Computed values

| Formula | Symmetry | Functional | Result |
|---|---|---|---|
| MnPdTe | #216 | r2SCAN+rVV10 | volumetric mass density 7.72 g cm⁻³; energy above the convex hull of competing phases 46 meV atom⁻¹; E_coh per atom 3.92 eV/atom; DOS at E_F 0.02 per eV per atom |
| MnBr2 | #162 | r2SCAN+U+rVV10 | average volume per atom 25.8 Å³/atom |